Relaxed structures from a DFT study of In on Pt's site at the 1/2⟨110⟩ 60° dislocation in Pt (Fm-3m)

They can include metastable forms and reference structures, such as a clean host or a free molecule. Learned potentials proposed many of the starting structures, and made any amorphous part.

The defect in the dipole's cell (InPt629), relaxed in PBEsol with the first 417 atoms held:
630
Lattice="42.2779 0 -0.6929 1.1936 27.1104 0.6847 0 0 8.3149" pbc="T T T"
Pt 19.886 1.14 -0.294
Pt 40.86 10.074 -0.264
Pt 42.398 12.442 -0.335
Pt 14.929 1.365 -0.198
Pt 28.166 5.28 -0.194
Pt 23.306 5.441 -0.23
Pt 25.012 7.633 -0.173
Pt 39.349 7.726 -0.17
Pt 36.134 9.88 -0.16
Pt 41.211 3.319 -0.053
Pt 37.839 5.403 -0.083
Pt 29.799 7.508 -0.136
Pt 34.577 7.553 -0.115
Pt 31.403 9.778 -0.118
Pt 26.667 9.852 -0.117
Pt 23.578 12.271 -0.046
Pt 20.491 14.74 0.061
Pt 22.11 16.962 0.119
Pt 6.497 8.136 0.16
Pt 19.104 19.406 0.208
Pt 20.867 21.591 0.25
Pt 3.283 10.302 0.276
Pt 22.611 23.738 0.27
Pt 1.832 7.935 0.397
Pt 19.376 26.111 0.375
Pt 3.902 3.552 0.641
Pt 0.425 5.613 0.55
Pt 2.385 1.282 0.67
Pt 5.384 5.79 0.67
Pt 7.409 1.505 0.841
Pt 22.359 1.022 1.047
Pt 17.409 1.259 1.143
Pt 24.053 3.176 1.091
Pt 12.444 1.446 1.191
Pt 19.124 3.394 1.151
Pt 9.064 3.68 1.159
Pt 30.59 5.237 1.244
Pt 25.738 5.352 1.16
Pt 20.866 5.542 1.173
Pt 15.929 5.752 1.247
Pt 27.405 7.556 1.227
Pt 22.625 7.728 1.214
Pt 41.734 7.829 1.162
Pt 38.498 9.97 1.181
Pt 14.135 3.605 1.255
Pt 35.419 5.313 1.308
Pt 40.266 5.507 1.277
Pt 10.762 5.854 1.346
Pt 32.19 7.507 1.269
Pt 36.963 7.631 1.253
Pt 17.899 7.949 1.26
Pt 13.284 8.148 1.343
Pt 29.034 9.793 1.27
Pt 33.769 9.811 1.255
Pt 24.306 9.941 1.27
Pt 19.616 10.17 1.302
Pt 25.925 12.167 1.324
Pt 42.171 1.156 1.377
Pt 8.763 8.133 1.436
Pt 14.958 10.408 1.369
Pt 21.236 12.392 1.36
Pt 16.558 12.638 1.411
Pt 22.828 14.614 1.423
Pt 2.049 26.11 1.411
Pt 7.009 26.345 1.436
Pt 10.299 10.499 1.458
Pt 11.866 12.784 1.473
Pt 18.149 14.861 1.467
Pt 13.451 15.044 1.499
Pt 8.742 15.061 1.545
Pt 19.773 17.083 1.526
Pt 15.062 17.283 1.539
Pt 10.327 17.362 1.539
Pt 7.154 19.589 1.536
Pt 3.893 21.74 1.505
Pt 8.726 21.892 1.52
Pt 5.439 24.047 1.453
Pt 5.625 10.413 1.583
Pt 7.17 12.741 1.56
Pt 4.032 14.919 1.631
Pt 5.595 17.263 1.58
Pt 21.477 19.298 1.577
Pt 2.381 19.417 1.591
Pt 16.719 19.502 1.596
Pt 11.931 19.631 1.558
Pt 13.566 21.857 1.617
Pt 10.327 24.161 1.561
Pt 4.186 8.041 1.68
Pt 0.937 10.184 1.742
Pt 2.468 12.557 1.679
Pt 18.426 21.693 1.653
Pt 20.14 23.853 1.695
Pt 15.229 24.049 1.711
Pt 21.849 25.993 1.715
Pt 11.971 26.372 1.709
Pt 16.908 26.219 1.792
Pt 2.878 5.714 1.933
Pt 1.406 3.435 2.005
Pt 4.893 1.414 2.082
Pt 6.46 3.672 2.175
Pt 42.398 12.442 2.437
Pt 19.886 1.14 2.478
Pt 9.943 1.492 2.474
Pt 21.594 3.28 2.498
Pt 23.306 5.441 2.541
Pt 40.859 10.074 2.507
Pt 14.929 1.365 2.573
Pt 16.637 3.508 2.587
Pt 28.166 5.28 2.577
Pt 18.411 5.65 2.59
Pt 8.079 5.824 2.644
Pt 29.799 7.508 2.636
Pt 25.012 7.633 2.599
Pt 39.349 7.726 2.602
Pt 20.252 7.835 2.617
Pt 36.134 9.88 2.612
Pt 41.211 3.319 2.719
Pt 11.615 3.668 2.662
Pt 37.839 5.403 2.688
Pt 13.394 5.828 2.683
Pt 34.577 7.553 2.657
Pt 15.576 8.061 2.684
Pt 31.403 9.778 2.654
Pt 26.667 9.852 2.654
Pt 21.955 10.049 2.667
Pt 17.285 10.295 2.717
Pt 23.578 12.271 2.726
Pt 11.017 8.177 2.773
Pt 12.629 10.482 2.798
Pt 18.898 12.518 2.77
Pt 14.214 12.732 2.826
Pt 20.491 14.74 2.833
Pt 2.986 23.939 2.84
Pt 4.534 26.236 2.789
Pt 6.497 8.136 2.932
Pt 7.97 10.47 2.898
Pt 9.519 12.784 2.899
Pt 15.803 14.967 2.87
Pt 11.096 15.078 2.904
Pt 22.11 16.962 2.891
Pt 17.423 17.193 2.923
Pt 7.96 17.331 2.938
Pt 12.695 17.344 2.923
Pt 4.767 19.512 2.939
Pt 9.541 19.634 2.925
Pt 6.312 21.83 2.886
Pt 11.142 21.902 2.95
Pt 7.883 24.131 2.87
Pt 9.486 26.403 2.935
Pt 3.283 10.302 3.048
Pt 4.817 12.664 3.001
Pt 6.387 15.004 2.968
Pt 3.231 17.173 3.01
Pt 19.104 19.406 2.98
Pt 14.325 19.58 2.967
Pt 20.867 21.591 3.021
Pt 15.994 21.783 3.035
Pt 22.611 23.738 3.042
Pt 12.779 24.121 3.044
Pt 1.679 14.814 3.077
Pt 17.681 23.958 3.103
Pt 19.376 26.111 3.147
Pt 1.832 7.935 3.169
Pt 14.443 26.308 3.173
Pt 0.425 5.613 3.322
Pt 2.385 1.282 3.441
Pt 3.902 3.552 3.412
Pt 5.385 5.79 3.442
Pt 7.409 1.505 3.613
Pt 22.359 1.022 3.818
Pt 17.409 1.259 3.915
Pt 24.053 3.176 3.863
Pt 19.124 3.394 3.923
Pt 9.064 3.68 3.931
Pt 25.738 5.352 3.931
Pt 20.866 5.543 3.944
Pt 41.734 7.829 3.933
Pt 12.444 1.446 3.963
Pt 14.135 3.605 4.027
Pt 30.59 5.237 4.016
Pt 40.266 5.507 4.048
Pt 15.929 5.752 4.018
Pt 32.19 7.507 4.04
Pt 27.405 7.556 3.998
Pt 36.963 7.631 4.025
Pt 22.625 7.728 3.986
Pt 17.9 7.949 4.032
Pt 29.034 9.793 4.042
Pt 33.769 9.811 4.026
Pt 24.306 9.941 4.042
Pt 38.498 9.97 3.953
Pt 42.171 1.156 4.149
Pt 35.419 5.313 4.079
Pt 10.763 5.854 4.118
Pt 13.284 8.148 4.114
Pt 19.616 10.17 4.074
Pt 14.958 10.408 4.14
Pt 25.925 12.167 4.095
Pt 21.236 12.392 4.132
Pt 8.763 8.133 4.208
Pt 10.299 10.499 4.23
Pt 16.558 12.638 4.183
Pt 11.866 12.784 4.245
Pt 22.828 14.614 4.195
Pt 18.149 14.861 4.239
Pt 5.439 24.047 4.225
Pt 2.049 26.11 4.182
Pt 7.009 26.345 4.208
Pt 7.17 12.741 4.331
Pt 13.451 15.044 4.271
Pt 8.742 15.061 4.316
Pt 19.773 17.083 4.298
Pt 15.062 17.283 4.311
Pt 10.327 17.362 4.311
Pt 21.477 19.298 4.349
Pt 7.153 19.589 4.308
Pt 11.931 19.631 4.33
Pt 3.893 21.74 4.277
Pt 8.726 21.892 4.292
Pt 10.327 24.161 4.332
Pt 5.625 10.413 4.355
Pt 2.468 12.557 4.45
Pt 4.032 14.919 4.403
Pt 5.595 17.263 4.352
Pt 2.381 19.417 4.362
Pt 16.719 19.502 4.367
Pt 18.426 21.693 4.425
Pt 13.566 21.857 4.389
Pt 4.186 8.041 4.452
Pt 0.937 10.184 4.514
Pt 20.14 23.853 4.467
Pt 15.229 24.049 4.482
Pt 21.849 25.992 4.487
Pt 11.971 26.372 4.48
Pt 16.908 26.219 4.564
Pt 2.878 5.714 4.705
Pt 1.406 3.435 4.777
Pt 4.894 1.414 4.854
Pt 6.46 3.672 4.947
Pt 19.886 1.14 5.25
Pt 9.943 1.492 5.246
Pt 42.398 12.442 5.208
Pt 14.929 1.365 5.345
Pt 21.594 3.28 5.27
Pt 28.166 5.28 5.349
Pt 23.306 5.441 5.313
Pt 40.859 10.074 5.279
Pt 16.638 3.508 5.359
Pt 11.615 3.668 5.433
Pt 18.412 5.65 5.362
Pt 8.079 5.824 5.416
Pt 29.799 7.508 5.408
Pt 25.012 7.633 5.37
Pt 34.577 7.553 5.428
Pt 39.349 7.726 5.373
Pt 20.252 7.835 5.389
Pt 31.403 9.778 5.425
Pt 26.667 9.852 5.426
Pt 36.134 9.88 5.384
Pt 21.955 10.049 5.439
Pt 41.211 3.319 5.491
Pt 37.839 5.403 5.46
Pt 13.394 5.828 5.455
Pt 15.576 8.061 5.456
Pt 11.017 8.177 5.545
Pt 17.285 10.295 5.489
Pt 23.578 12.271 5.498
Pt 18.898 12.518 5.542
Pt 12.629 10.482 5.569
Pt 14.214 12.732 5.597
Pt 20.491 14.74 5.604
Pt 15.803 14.967 5.641
Pt 2.986 23.939 5.612
Pt 7.883 24.131 5.642
Pt 4.534 26.236 5.56
Pt 6.497 8.136 5.703
Pt 7.97 10.47 5.67
Pt 9.519 12.784 5.67
Pt 6.387 15.004 5.739
Pt 11.096 15.078 5.675
Pt 22.11 16.962 5.663
Pt 17.423 17.193 5.695
Pt 7.96 17.331 5.71
Pt 12.695 17.344 5.695
Pt 4.767 19.512 5.711
Pt 9.541 19.634 5.697
Pt 14.325 19.58 5.739
Pt 6.312 21.83 5.658
Pt 11.142 21.902 5.722
Pt 9.486 26.403 5.706
Pt 3.283 10.302 5.819
Pt 4.817 12.664 5.772
Pt 1.679 14.814 5.848
Pt 3.231 17.173 5.782
Pt 19.104 19.406 5.751
Pt 20.867 21.591 5.793
Pt 15.994 21.783 5.807
Pt 22.61 23.738 5.813
Pt 12.779 24.121 5.815
Pt 1.832 7.935 5.94
Pt 17.68 23.958 5.875
Pt 19.376 26.111 5.919
Pt 14.443 26.308 5.944
Pt 0.425 5.613 6.093
Pt 2.385 1.282 6.213
Pt 3.902 3.552 6.184
Pt 5.385 5.79 6.213
Pt 7.409 1.505 6.384
Pt 22.359 1.022 6.59
Pt 24.053 3.176 6.634
Pt 17.409 1.259 6.687
Pt 12.444 1.446 6.735
Pt 19.124 3.394 6.695
Pt 9.064 3.68 6.702
Pt 25.738 5.352 6.703
Pt 20.866 5.543 6.716
Pt 41.734 7.829 6.705
Pt 38.498 9.97 6.725
Pt 14.135 3.605 6.798
Pt 30.59 5.237 6.788
Pt 40.266 5.507 6.82
Pt 15.929 5.752 6.79
Pt 32.19 7.507 6.812
Pt 27.405 7.556 6.77
Pt 36.963 7.631 6.797
Pt 22.625 7.728 6.758
Pt 17.9 7.949 6.803
Pt 29.034 9.793 6.814
Pt 33.769 9.811 6.798
Pt 24.306 9.941 6.814
Pt 19.616 10.17 6.846
Pt 42.171 1.156 6.921
Pt 35.419 5.313 6.851
Pt 10.762 5.854 6.889
Pt 13.284 8.148 6.886
Pt 14.958 10.408 6.912
Pt 25.925 12.167 6.867
Pt 21.236 12.392 6.904
Pt 8.763 8.133 6.98
Pt 10.299 10.499 7.002
Pt 16.558 12.638 6.954
Pt 11.866 12.784 7.017
Pt 22.828 14.614 6.966
Pt 18.149 14.861 7.011
Pt 13.451 15.044 7.042
Pt 3.893 21.74 7.048
Pt 5.439 24.047 6.996
Pt 2.049 26.11 6.954
Pt 7.009 26.345 6.979
Pt 5.625 10.413 7.126
Pt 7.17 12.741 7.103
Pt 8.742 15.061 7.088
Pt 19.773 17.083 7.07
Pt 5.595 17.263 7.123
Pt 15.062 17.283 7.083
Pt 10.327 17.362 7.083
Pt 21.477 19.298 7.12
Pt 2.381 19.417 7.134
Pt 16.719 19.502 7.139
Pt 7.153 19.589 7.08
Pt 11.931 19.631 7.101
Pt 8.726 21.892 7.063
Pt 10.327 24.161 7.104
Pt 4.186 8.041 7.224
Pt 2.468 12.557 7.222
Pt 4.032 14.919 7.174
Pt 18.426 21.693 7.196
Pt 13.566 21.857 7.16
Pt 20.14 23.853 7.239
Pt 0.937 10.184 7.286
Pt 15.229 24.049 7.254
Pt 21.849 25.992 7.259
Pt 16.908 26.219 7.336
Pt 11.971 26.372 7.252
Pt 1.406 3.435 7.549
Pt 2.878 5.714 7.477
Pt 4.893 1.414 7.625
Pt 6.46 3.672 7.718
Pt 9.943 1.492 8.018
Pt 21.594 3.28 8.042
Pt 16.637 3.508 8.131
Pt 18.411 5.65 8.134
Pt 11.615 3.668 8.205
Pt 8.079 5.824 8.187
Pt 13.393 5.828 8.227
Pt 20.252 7.835 8.16
Pt 15.576 8.061 8.227
Pt 21.955 10.049 8.211
Pt 11.017 8.177 8.317
Pt 17.285 10.295 8.261
Pt 12.629 10.482 8.341
Pt 18.898 12.518 8.314
Pt 4.533 26.236 8.332
Pt 7.97 10.47 8.442
Pt 14.214 12.732 8.369
Pt 9.519 12.784 8.442
Pt 15.803 14.967 8.413
Pt 11.096 15.078 8.447
Pt 6.312 21.83 8.429
Pt 2.986 23.939 8.384
Pt 7.883 24.131 8.414
Pt 4.817 12.664 8.544
Pt 6.387 15.004 8.511
Pt 17.423 17.193 8.467
Pt 7.96 17.331 8.482
Pt 12.695 17.344 8.467
Pt 4.767 19.512 8.483
Pt 9.541 19.634 8.468
Pt 14.325 19.58 8.511
Pt 11.142 21.902 8.493
Pt 9.485 26.403 8.478
Pt 1.679 14.814 8.62
Pt 3.231 17.173 8.554
Pt 15.994 21.783 8.578
Pt 17.68 23.958 8.647
Pt 12.779 24.121 8.587
Pt 14.443 26.308 8.716
Pt 24.823 0.919 -0.37
Pt 29.759 0.78 -0.285
Pt 26.501 3.092 -0.289
Pt 39.263 14.589 -0.262
Pt 37.7 12.222 -0.212
Pt 31.409 2.978 -0.127
Pt 33.006 5.249 -0.094
Pt 28.276 12.092 -0.077
Pt 32.985 12.077 -0.123
Pt 29.86 14.351 -0.052
Pt 34.561 14.39 -0.142
Pt 34.725 0.795 0.008
Pt 39.687 1.034 0.016
Pt 36.292 3.097 -0.024
Pt 25.169 14.496 0.011
Pt 31.434 16.633 -0.041
Pt 32.971 19.005 -0.014
Pt 26.772 16.728 0.053
Pt 28.453 18.991 0.079
Pt 30.898 21.285 0.096
Pt 23.83 19.181 0.161
Pt 25.794 21.382 0.173
Pt 27.593 23.539 0.172
Pt 29.286 25.706 0.233
Pt 32.653 23.472 0.263
Pt 24.323 25.877 0.279
Pt 34.33 25.626 0.626
Pt 36.353 21.344 0.834
Pt 37.829 23.589 0.811
Pt 42.801 23.827 0.783
Pt 39.348 25.862 0.765
Pt 41.314 21.534 0.878
Pt 27.282 0.839 1.02
Pt 39.902 19.214 1.028
Pt 40.051 12.33 1.113
Pt 41.609 14.703 1.06
Pt 38.448 16.848 1.14
Pt 28.952 3.024 1.152
Pt 35.343 12.132 1.224
Pt 36.917 14.471 1.188
Pt 32.248 0.736 1.285
Pt 33.85 3.008 1.337
Pt 30.63 12.059 1.29
Pt 32.209 14.349 1.294
Pt 33.768 16.651 1.289
Pt 35.236 18.988 1.251
Pt 37.194 0.904 1.415
Pt 38.744 3.203 1.356
Pt 27.514 14.404 1.367
Pt 29.102 16.655 1.394
Pt 30.719 18.956 1.422
Pt 24.443 16.837 1.475
Pt 26.154 19.071 1.508
Pt 28.291 21.309 1.521
Pt 33.601 21.304 1.521
Pt 30.102 23.486 1.539
Pt 23.315 21.481 1.601
Pt 25.091 23.628 1.606
Pt 26.799 25.776 1.622
Pt 0.87 17.07 1.684
Pt 31.775 25.678 1.732
Pt 35.248 23.44 2.089
Pt 36.826 25.718 2.139
Pt 41.835 25.987 2.127
Pt 40.323 23.709 2.198
Pt 42.279 19.315 2.338
Pt 38.86 21.431 2.284
Pt 24.821 0.919 2.402
Pt 40.794 16.962 2.447
Pt 29.748 0.793 2.488
Pt 26.501 3.092 2.483
Pt 39.264 14.589 2.508
Pt 37.54 19.11 2.515
Pt 31.41 2.981 2.647
Pt 32.985 12.075 2.649
Pt 37.7 12.221 2.559
Pt 34.563 14.382 2.631
Pt 36.112 16.719 2.601
Pt 36.29 3.093 2.747
Pt 33.006 5.249 2.678
Pt 28.276 12.093 2.694
Pt 29.861 14.353 2.72
Pt 31.434 16.635 2.732
Pt 32.977 18.988 2.749
Pt 34.718 0.787 2.779
Pt 39.679 1.032 2.786
Pt 25.169 14.496 2.782
Pt 26.772 16.727 2.824
Pt 28.449 18.987 2.851
Pt 23.828 19.179 2.933
Pt 30.908 21.288 2.858
Pt 25.776 21.379 2.947
Pt 1.468 21.639 2.917
Pt 27.581 23.538 2.943
Pt 32.631 23.467 3.027
Pt 29.274 25.707 3.004
Pt 24.322 25.876 3.051
Pt 34.311 25.618 3.397
Pt 39.334 25.857 3.533
Pt 36.338 21.34 3.603
Pt 41.318 21.534 3.646
Pt 37.815 23.58 3.583
Pt 42.801 23.828 3.554
Pt 27.282 0.839 3.794
Pt 41.609 14.703 3.832
Pt 39.903 19.21 3.795
Pt 28.952 3.025 3.926
Pt 40.051 12.33 3.885
Pt 38.45 16.843 3.909
Pt 35.343 12.13 3.996
Pt 36.918 14.468 3.956
Pt 35.234 18.992 4.029
Pt 32.25 0.732 4.057
Pt 33.85 3.006 4.108
Pt 38.744 3.203 4.126
Pt 30.63 12.06 4.062
Pt 32.209 14.348 4.065
Pt 27.514 14.404 4.139
Pt 33.769 16.646 4.056
Pt 37.194 0.904 4.186
Pt 29.101 16.654 4.167
Pt 24.443 16.837 4.247
Pt 30.719 18.958 4.189
Pt 26.154 19.071 4.281
Pt 28.288 21.308 4.28
Pt 33.562 21.304 4.285
Pt 30.095 23.488 4.306
Pt 23.316 21.481 4.375
Pt 25.09 23.628 4.38
Pt 26.797 25.776 4.395
Pt 0.87 17.07 4.456
Pt 31.763 25.685 4.487
Pt 35.25 23.433 4.859
Pt 36.828 25.716 4.91
Pt 41.836 25.989 4.896
Pt 38.881 21.43 5.044
Pt 40.327 23.712 4.966
Pt 42.277 19.316 5.111
Pt 24.823 0.919 5.174
Pt 40.793 16.962 5.22
Pt 29.758 0.78 5.265
Pt 26.501 3.092 5.255
Pt 37.7 12.221 5.331
Pt 39.263 14.588 5.281
Pt 37.551 19.099 5.279
Pt 31.41 2.978 5.418
Pt 33.006 5.249 5.449
Pt 32.986 12.077 5.421
Pt 34.561 14.387 5.403
Pt 36.112 16.706 5.367
Pt 34.725 0.792 5.55
Pt 36.291 3.096 5.518
Pt 28.276 12.092 5.466
Pt 29.861 14.352 5.492
Pt 31.432 16.632 5.505
Pt 32.977 18.971 5.508
Pt 39.688 1.037 5.556
Pt 25.169 14.497 5.554
Pt 26.772 16.728 5.596
Pt 28.452 18.99 5.624
Pt 30.88 21.289 5.624
Pt 23.83 19.181 5.705
Pt 25.794 21.381 5.721
Pt 1.469 21.638 5.689
Pt 27.591 23.538 5.715
Pt 32.62 23.471 5.8
Pt 29.281 25.707 5.778
Pt 24.323 25.877 5.823
Pt 34.327 25.616 6.169
Pt 42.802 23.828 6.325
Pt 39.351 25.866 6.303
Pt 36.411 21.328 6.379
Pt 41.316 21.535 6.42
Pt 37.836 23.591 6.352
Pt 27.285 0.838 6.566
Pt 41.609 14.703 6.604
Pt 39.901 19.212 6.57
Pt 28.953 3.023 6.696
Pt 40.051 12.33 6.657
Pt 36.917 14.47 6.73
Pt 38.447 16.844 6.683
Pt 32.254 0.73 6.827
Pt 30.63 12.059 6.833
Pt 35.343 12.133 6.768
Pt 32.209 14.35 6.837
Pt 33.763 16.658 6.834
Pt 35.257 18.968 6.789
Pt 33.851 3.009 6.879
Pt 38.747 3.205 6.899
Pt 27.513 14.404 6.911
Pt 29.102 16.656 6.939
Pt 37.212 0.919 6.958
Pt 24.443 16.837 7.019
Pt 30.727 18.962 6.96
Pt 26.157 19.07 7.052
Pt 28.319 21.312 7.058
In 33.66 21.302 7.051
Pt 23.32 21.482 7.146
Pt 30.105 23.486 7.085
Pt 0.87 17.07 7.227
Pt 25.095 23.629 7.151
Pt 26.802 25.776 7.166
Pt 31.786 25.658 7.27
Pt 35.307 23.466 7.637
Pt 40.33 23.714 7.74
Pt 36.867 25.75 7.679
Pt 41.841 25.99 7.669
Pt 38.874 21.433 7.83
Pt 42.277 19.316 7.882
Pt 40.793 16.963 7.991
Pt 36.111 16.711 8.148
Pt 37.548 19.106 8.06
Pt 1.468 21.638 8.461
